DFT results

Task: estimate the HSE06 on r²SCAN geometries result for an O atom (bonded to 1 Ga and 2 Zn; 3.03 Å from the defect) at an O vacancy holding one H (charge +1; as H on metal; the missing O was bonded to 1 Ga and 3 Zn; nearest metals Zn at 1.7 Å, Zn at 1.9 Å, Zn at 2.2 Å, Ga at 2.9 Å and Zn at 2.9 Å) in non-crystalline In–Ga–Zn oxide with [In]:[Ga]:[Zn] = 1:3:6 (remark: such values missed their lab check; a learned potential made the glass).
Answer: oxygen-17 quadrupolar coupling C_Q 5.75 MHz

Q: What does r2SCAN meta-GGA give for an O atom (bonded to 2 In and 1 Zn; 3.81 Å from the defect) at interstitial H (charge +1; as a hydroxyl; nearest metals Ga at 2.4 Å, In at 2.5 Å, In at 2.7 Å, In at 2.9 Å and In at 3.0 Å) in amorphous InGaZnO4 (remark: such values missed their lab check; a learned potential made the glass)?
A: The oxygen-17 quadrupolar coupling C_Q is 5.04 MHz and the electric field gradient asymmetry parameter is 0.32.